Calculated properties

HSE06 on r²SCAN geometries run on amorphous indium gallium zinc oxide with an atomic ratio of In:Ga:Zn = 3:1:2, O atom (bonded to 1 In, 1 Ga and 1 Zn; 2.73 Å from the defect) at an O vacancy with one H 2.1 Å away (charge -1; as H on metal; the missing O was bonded to 3 In; the metals nearest to the vacant site are In at 1.8 Å, In at 2.1 Å, In at 2.5 Å, In at 3.7 Å and In at 3.7 Å) (remark: such values missed their lab check; a learned potential made the glass; the structure isn't a minimum in HSE06; it may ionize in a larger cell; metals trap two of the electrons, and in HSE06 such forms are almost never as stable as charge +1; the sign means little, as η is near 1) finished: quadrupole coupling C_Q of ¹⁷O = 4.71 MHz
r²SCAN+rVV10 run on OH-functionalized amorphous SiO₂ (4.1 groups/nm²), reaction (O)2Al(OiPr)* + H2O → (O)2Al(OH)* + iPrOH (co-reactant's ligand exchange; following O-H* + AlMe2(OiPr) → O-AlMe(OiPr)* + CH4 and then O-H* + O-AlMe(OiPr)* → (O)2Al(OiPr)* + CH4; the grafted Al is bonded to two O, one OH and one Si of the surface), 1.45 nm² cell (remark: includes a rearrangement of the surface; one patch of a glass that a learned potential made) finished: zero-point correction to the adsorption energy before reaction = 0.09 eV
DD-r²SCAN run on beta-gallium(III) oxide [C2/m, monoclinic], vacancy–aluminum complex (VO–AlGa), on the O site with 3 Ga neighbours at a mean 1.91 Å and the Ga site with 6 O neighbours at a mean 2.00 Å, net spin 0 μB at charge +2 and 1 μB at charge +1, in a metastable form at charge +2 (remark: one charge is never the lowest (negative U); the pair isn't bound at some charges) finished: mass-weighted displacement ΔQ between the charge states (+2/+1) = 8.59 amu^½ Å, largest displacement of an atom between the charge states (+2/+1) = 0.97 Å
r²SCAN+rVV10 run on H-terminated 3C-SiC(001)-(2×1), reaction NH3(g) + H* → NH2* + H2(g) (exchange with a surface group; the two bonds swap partners) at a surface Si atom, 1.52 nm² cell finished: zero-point correction to the activation barrier (from the adsorbed state) = -0.04 eV, zero-point correction to the transition-state energy (relative to the separated reactants) = 0.02 eV, zero-point correction to the adsorption energy before reaction = 0.06 eV, zero-point correction to the reaction energy (from the separated reactants to the separated products) = -0.19 eV
r²SCAN+rVV10//rev-vdW-DF2 run on HCOO* on dmpd-precovered Ru(0001) (1.3 dmpd/nm²), 1.59 nm² cell, dmpd: 2,4-dimethylpentadienyl (remark: the same calculation in rev-vdW-DF2 missed its lab check on clean surfaces; the clean surface's cell may differ in width) finished: change in adsorption energy from the clean surface (positive if weaker) = -0.09 eV
a mean-field microkinetic model on optB88-vdW//rev-vdW-DF2 (worse than guessing on published processes) run on thermal ALD of RuAl on Al-terminated RuAl(100) from Ru(C6H6)(chd), then Al(N(CH3)2)3, then H2, doses: 10 Pa for 2 s then 100 Pa for 10 s then 100 Pa for 10 s, with 5 s purges, chd: 1,3-cyclohexadiene (remark: this model missed its lab check; growth from the precursor alone may be false; the model has no sink for the precursor's carbon, so any that stays limits growth; some by-products' volatility is assumed; the cycles deposit an excess of the co-reactant's metal, with solid C favoured; the co-reactant alone keeps depositing its own metal) finished: net Ru growth per cycle (300 °C) = 0.013 atoms/nm²
r²SCAN molecular dynamics run on initially bare TiN(100), after 5.6 exchanges per nm² of N for O, one impact of a neutral 25 eV Ar atom, incident along the normal, aimed at a point 0.1 Å from the highest Ti atom, on a line that passes 0.10 Å from Ti 0.2 Å below the top and 1.94 Å from N at the top, slab at 0 K, depths below the host's highest atom, negative above it (remark: one trajectory, not a mean) finished: kinetic energy of the slab (at 1.2 fs) = 0.00 eV, kinetic energy of the slab (at 7.1 fs) = 0.00 eV, kinetic energy of the slab (at 13 fs) = 0.00 eV, kinetic energy of the slab (at 18.9 fs) = 0.01 eV, kinetic energy of the slab (at 24.9 fs) = 0.37 eV, kinetic energy of the slab (at 28.7 fs) = 4.06 eV
PBEsol at r²SCAN's lattice run on monoclinic hafnia [P2₁/c, monoclinic], hafnium-site sodium (NaHf), charge -3, C1 symmetry finished: mean distance from Na to 3 O neighbours (for the defect's Na) = 2.222 Å
DFT (r2SCAN) run on gallium nitride (GaN) [P6₃mc, hexagonal], (101̄0) cleavage through a layer of substitutional Y on Ga sites, wurtzite structure, 1.51 Y per nm² or 1 per 4 primitive cells of the plane, neutral cell, cut between atomic planes 1.84 Å apart, with Ga and N outermost on both sides (remark: not checked against measurements) finished: change in the rigid work of separation per Y atom (from the pure crystal's) = -0.96 eV, peak traction (in rigid separation) = 34.9 GPa, relative change in the peak traction (from the pure crystal's) = -6.7 %
optB88-vdW//rev-vdW-DF2 run on acac-covered Ir(100), 1.19 nm² cell, acac: acetylacetonate (remark: not checked against measurements; at best metastable in rev-vdW-DF2; lies above a mixture of thinner and denser layers in rev-vdW-DF2) finished: mean formation energy per adsorbate (4.2 per nm², against CH4(g), H2O(g) and H2(g)) = 4.59 eV
binary-encounter-Bethe (BEB) theory on G0W0 levels//ωB97X-D3(BJ) run on gaseous Mo(acac)3, name: tris(acetylacetonato)molybdenum (remark: not checked against measurements) finished: electron-impact ionization rate coefficient (Maxwellian electrons, kT = 2 eV) = 2.5e-15 m³/s, electron-impact ionization rate coefficient (Maxwellian electrons, kT = 3 eV) = 1.5e-14 m³/s, electron-impact ionization rate coefficient (Maxwellian electrons, kT = 5 eV) = 8.2e-14 m³/s, electron-impact ionization rate coefficient (Maxwellian electrons, kT = 10 eV) = 3.9e-13 m³/s
r²SCAN on PBEsol geometries run on triniobium aluminide (Nb₃Al) [Pm3̄n, cubic], chemical (antisite) disorder, long-range order parameter 0.75, where 1 is ordered and 0 random finished: density of states at the Fermi level = 0.92 states/(eV atom), energy above the perfect crystal = 0.014 eV/atom